1. orthorhombic Co₂La₅Sn in Fmmm, no. 69, Mn on the Co site (Mn_Co), on 1 of 8 sublattice sites: PBEsol lattice constant a 11.19 Å, lattice constant b 11.04 Å, lattice constant c 13.72 Å, mean distance from the doped site to its 9 nearest neighbours 2.965 Å, change in volume per atom 0.972 %
2. monoclinic Cu₂GePd₆ in C2/m, no. 12: r2SCAN lattice constant a 8.256 Å, lattice constant b 3.978 Å, lattice constant c 7.927 Å, density 10.92 g/cm³, mean distance to the nearest neighbour 2.539 Å, β of the conventional cell 101.7 °
3. tetragonal GaMoNbTi in P4mm, no. 99: r2SCAN lattice constant a 3.276 Å, lattice constant c 6.014 Å
4. tetragonal HfN₇Zr₆ in I4/mmm, no. 139: r2SCAN lattice constant a 3.238 Å, lattice constant c 32.03 Å
5. Au5Sn in R32, Co substituting for Sn, 1 in 4: r2SCAN lattice constant a 5.062 Å, lattice constant c 14.62 Å, mean distance from the doped site to its 12 nearest neighbours 2.871 Å, change in volume per atom -1.951 %
6. tetragonal Ga₂Hf₂Ti in P4/mbm, no. 127, Pb on the Ga site (Pb_Ga), on 1 of 12 sublattice sites: r2SCAN lattice constant a 7.027 Å, lattice constant c 3.792 Å, mean distance from the doped site to its 9 nearest neighbours 2.882 Å, change in volume per atom 1.863 %
7. Ge5Si7 in P2: r2SCAN lattice constant a 5.530 Å, lattice constant b 5.530 Å, lattice constant c 8.743 Å
8. Pd2AsTe in P-6m2: r2SCAN lattice constant a 3.979 Å, lattice constant c 5.735 Å, density 8.771 g/cm³, mean distance to the nearest neighbour 2.687 Å, shortest distance between two atoms 2.664 Å
9. Ruddlesden–Popper O₇Sr₃Ti₂ in I4/mmm, no. 139, Se on the O site (Se_O) (site 1 of 3), on 1 of 28 sublattice sites: HSE06 lattice constant a 3.907 Å, lattice constant c 20.94 Å, mean distance from the doped site to its 2 nearest neighbours 2.410 Å, change in volume per atom 3.970 %
10. tetragonal BaPt₄Si₄ in I4/m, no. 87, Sr on the Ba site (Sr_Ba), on 1 of 4 sublattice sites: r2SCAN lattice constant a 8.472 Å, lattice constant c 4.611 Å, mean distance from the doped site to its 24 nearest neighbours 3.724 Å, change in volume per atom -0.640 %
11. Ni3ZnAl2 in P4/mmm, Cu substituting for Al, 1 in 8: r2SCAN lattice constant a 2.859 Å, lattice constant c 8.516 Å, mean distance from the doped site to its 8 nearest neighbours 2.473 Å, change in volume per atom -0.667 %
12. trigonal C₆HfTa₅ in P3̄m1, no. 164, W on the Hf site (W_Hf), on 1 of 4 sublattice sites: r2SCAN lattice constant a 3.166 Å, lattice constant c 15.50 Å, mean distance from the doped site to its 6 nearest neighbours 2.240 Å, change in volume per atom -0.793 %
13. tetragonal In₃Mg₁₂Pt in P4/mmm, no. 123, Sn on the In site (Sn_In) (site 2 of 2), on 1 of 6 sublattice sites: r2SCAN lattice constant a 4.392 Å, lattice constant c 17.39 Å, mean distance from the doped site to its 12 nearest neighbours 3.145 Å, change in volume per atom 0.066 %
14. LiNbO3-type magnesium titanate in R3c, no. 161, Cd on the Mg site (Cd_Mg), on 1 of 8 sublattice sites: r2SCAN lattice constant a 5.111 Å, lattice constant c 13.77 Å, mean distance from the doped site to its 6 nearest neighbours 2.272 Å, change in volume per atom 1.849 %
15. orthorhombic Co₂La₅Te in Fmmm, no. 69, I on the Te site (I_Te), on 1 of 4 sublattice sites: PBEsol (remark: doubtful: the cells may differ in a second way, such as a distortion that only some of them made, so their differences needn't come from the stated change) lattice constant a 11.15 Å, lattice constant b 11.10 Å, lattice constant c 13.65 Å, mean distance from the doped site to its 10 nearest neighbours 3.445 Å, change in volume per atom 0.712 %
16. rhombohedral In₇Te₁₀ in R32, no. 155, Ga on the Te site (Ga_Te) (site 3 of 5), on 1 of 20 sublattice sites: r2SCAN lattice constant a 15.18 Å, lattice constant c 19.18 Å, mean distance from the doped site to its 2 nearest neighbours 2.742 Å, change in volume per atom -0.554 %
17. HfGeO4 in I41/a, Ti substituting for Hf, 1 in 4: r2SCAN lattice constant a 4.815 Å, lattice constant c 10.47 Å, mean distance from the doped site to its 8 nearest neighbours 2.129 Å, change in volume per atom -2.104 %
18. cubic IrMoTiZr in F4̄3m, no. 216, Mn on the Ti site (Mn_Ti), on 1 of 8 sublattice sites: r2SCAN lattice constant a 6.407 Å, mean distance from the doped site to its 8 nearest neighbours 2.769 Å, change in volume per atom -0.228 %
19. rhombohedral antimony, substitutional Y (Y_Sb), 1.85% Y doping: r2SCAN lattice constant a 4.341 Å, lattice constant c 11.58 Å, mean distance from the doped site to its 6 nearest neighbours 3.139 Å, change in volume per atom -0.297 %
20. anatase-type zirconia: r2SCAN lattice constant a 4.015 Å, lattice constant c 10.71 Å, density 4.741 g/cm³, mean distance to the nearest neighbour 2.074 Å, shortest distance between two atoms 2.074 Å [measured: ZrO2 (monoclinic, P21/c): density = 5.7 g/cm³]
21. monoclinic Ag₂Sr in C2/c, no. 15: r2SCAN lattice constant a 9.091 Å, lattice constant b 8.254 Å, lattice constant c 4.821 Å, density 6.569 g/cm³, mean distance to the nearest neighbour 2.975 Å, mean distance from Sr to its 16 nearest neighbours 3.574 Å
22. ZrTe, Br substituting for Te in a sheet, 1 in 18: r2SCAN lattice constant a 3.776 Å, height between the outermost atoms 4.344 Å, mean distance from the doped site to its 5 nearest neighbours 2.893 Å, change in area per atom -0.461 %
23. full-Heusler HfNi2Sn in Fm-3m, Ti substituting for Hf, 1 in 8: r2SCAN lattice constant a 6.208 Å, mean distance from the doped site to its 8 nearest neighbours 2.615 Å, change in volume per atom -0.901 %
24. monoclinic Cu₃InO₆ in C2/m, no. 12, Ni on the Cu site (Ni_Cu) (4-fold site), on 1 of 9 sublattice sites: r2SCAN lattice constant a 6.840 Å, lattice constant b 9.649 Å, lattice constant c 3.135 Å, mean distance from the doped site to its 4 nearest neighbours 1.791 Å, change in volume per atom -0.559 %
25. cubic AlCu₂Ti in Fm3̄m, no. 225, Pt on the Al site (Pt_Al), on 1 of 8 sublattice sites: r2SCAN lattice constant a 5.977 Å, mean distance from the doped site to its 8 nearest neighbours 2.649 Å, change in volume per atom -0.171 %
26. PtPdNi6 in P4/mmm, In substituting for Pd, 1 in 4: r2SCAN lattice constant a 3.630 Å, lattice constant c 7.262 Å, mean distance from the doped site to its 12 nearest neighbours 2.600 Å, change in volume per atom 1.170 %
27. ScIr2Ga7 in Fmmm: r2SCAN lattice constant a 5.868 Å, lattice constant b 5.876 Å, lattice constant c 19.77 Å
28. HfZrAu2Ge4 in P4mm: r2SCAN lattice constant a 3.907 Å, lattice constant c 9.423 Å
29. CsKPb2Bi2 in Cm: r2SCAN (remark: doubtful: a label or description may not fit the structure that was computed) lattice constant a 12.23 Å
30. Ag2Al2S3Te in C2, Se substituting for S (site 2 of 2), 16.7% Se: HSE06 lattice constant a 12.16 Å, lattice constant b 5.876 Å, lattice constant c 6.043 Å, mean distance from the doped site to its 4 nearest neighbours 2.553 Å, change in volume per atom 1.827 %
31. monoclinic ordered Hf₀.₇₅Ti₀.₂₅S₂ in P2, no. 3, Lu on the Hf site (Lu_Hf) (site 2 of 3), on 1 of 6 sublattice sites: r2SCAN lattice constant a 5.715 Å, lattice constant b 7.176 Å, lattice constant c 6.334 Å, mean distance from the doped site to its 6 nearest neighbours 2.641 Å, change in volume per atom 1.560 %
32. tetragonal Al₃LaSi in I4mm, no. 107, Ga on the Al site (Ga_Al) (5-fold site), on 1 of 15 sublattice sites: r2SCAN lattice constant a 4.253 Å, lattice constant c 11.08 Å, mean distance from the doped site to its 5 nearest neighbours 2.582 Å, change in volume per atom -0.412 %